Calculated properties

Calculations on the (100) surface of SnSi3 [P2/m] (17.1 Å film, hydrogen-capped) with r2SCAN meta-GGA yield a film thickness t between the outermost non-hydrogen atom centers of 16.22 angstrom and a d_min (non-H atoms only) of 2.319 angstrom.
Calculations on tetragonal CuSnO2 [P4mm, no. 99] with LDA+U (remark: doubtful) yield an average DOS within approximately ±0.2 eV of the Fermi level of 0.427 states/eV per atom and an average band velocity magnitude at EF of 3.332 10⁵ m/s.
With DFT (PBE), we obtain for orthorhombic Mg3ZnO4 [Cmmm, no. 65] a length of lattice vector a of 6.039 angstrom, a unit-cell edge length b of 8.545 angstrom and a lattice constant c of 3.025 angstrom.
Calculations on chalcopyrite CuInSe2 [I-42d, no. 122] with HSE06 hybrid DFT yield a calculated maximum gap around the Fermi energy of 0.781 eV and a calculated energy gap between occupied and unoccupied states of 0.781 eV. In the lab, CuInSe2 (I-42d) shows a band gap of 1.02 eV (chalcopyrite, approximate).
Calculations on perovskite Ti3AlC with r2SCAN meta-GGA yield an average DOS within approximately ±0.4 eV of the Fermi level of 0.642 states/eV per atom.
Calculations on a (001)-oriented rock-salt ZrN surface [Fm-3m, no. 225] (9.1 Å film) with BLYP yield an average DOS within approximately ±0.2 eV of the Fermi level of 0.517 states/eV per atom.
Calculations on a (110)-oriented tetragonal SiGeO4 surface [I41md, no. 109] (4.3 Å film) with DFT (PBEsol) yield an ionization potential of 8.70 eV.
With DFT (PBE), we obtain for a (010)-oriented orthorhombic Sc3CoC4 surface [Immm, no. 71] (10.7 Å film) a calculated VBM–CBM gap of 0.00 eV. In the lab, bulk Sc3CoC4 (Immm) shows a band gap of 0 eV (a metal, no gap).
Calculations on Sc3Al2InN6 [Cm] with vdW-DF2 yield a ΔHf of -1.43 eV atom⁻¹.
Calculations on the (110) surface of Fe2PtNi [Pmmm] (4.3 Å film) with DFT (PBE) yield a specific surface energy of 1.85 J m⁻².
With r²SCAN+D3(BJ)-ATM, we obtain for the (100) surface of ZrTa2C3 [P21/m] (11.1 Å film) an E_vac − EF of 3.49 eV.
Calculations on a (100)-oriented tetragonal ZnO surface [P42/mnm, no. 136] (5.5 Å film) with HSE06@PBE (remark: doubtful: differences from other cells or methods may come from unequal k-meshes, smearings or other settings) yield a calculated smallest valence-to-conduction band gap at the same k-point of 3.243 eV. Experimentally, bulk ZnO (wurtzite, P63mc) has a band gap of 3.37 eV (bulk).
With DFT (PBE), we obtain for cubic Mn3Co [Pm-3m, no. 221] (remark: doubtful) a volume of 10.5 Å3/atom.
Calculations on the (110) surface of ZrSiO4 [I41/amd] (4.7 Å film) with MACE-MPA-0 (machine-learned potential) yield a specific surface energy of 1.13 J m⁻².
Calculations on a two-dimensional (2D) nanosheet of 1T-PtSe2 (3 layers) with LDA+SOC (remark: doubtful) yield an E_vac − EF of 4.87 eV.
Calculations on the (11-20) surface of InGaNAs [P3m1] (3.8 Å film) with DFT (PBE) yield an E_vac − E_CBM of 3.63 eV.
With PET-OMat-S (machine-learned potential), we obtain for monoclinic W3Ge2Si4 [C2/m, no. 12] (remark: without LO-TO splitting) an ω_max(Γ) of 408 1/cm.
With DFT (PBEsol), we obtain for a (010)-oriented orthorhombic BaSr surface [Cmmm, no. 65] (16.8 Å film) an E_vac − EF of 2.62 eV.
With DFT (PBE), we obtain for monoclinic GaAl4Sb5 [Cm, no. 8] a length of lattice vector a of 14.61 angstrom, a unit-cell edge length b of 4.410 angstrom and a lattice constant c of 10.79 angstrom.
With DFT (PBE), we obtain for a (11-20)-oriented rhombohedral SnGeSeTe surface [R3m, no. 160] (8.4 Å film) an E_vac − E_CBM of 4.01 eV.
With optB88-vdW, we obtain for a (11-20)-oriented trigonal Ge3C surface [P3m1, no. 156] (7.3 Å film) (remark: doubtful: it includes the strain energy of another functional's geometry) a specific surface energy of 0.48 J m⁻².
Calculations on a (11-20)-oriented rhombohedral GaAl4PAs4 surface [R3m, no. 160] (6.0 Å film) with PET-OMAD-S (machine-learned potential) yield a specific surface energy of 0.83 J m⁻².
Calculations on In_Ge (next to 4 Ge) in trigonal SnGe2 [P3m1, no. 156] (1 in 16) with DFT (PBEsol) yield an average DOS within approximately ±0.4 eV of the Fermi level of 0.146 states/eV per atom.
Calculations on orthorhombic Ni2Si with PW91 yield an average DOS within approximately ±0.4 eV of the Fermi level of 0.411 states/eV per atom.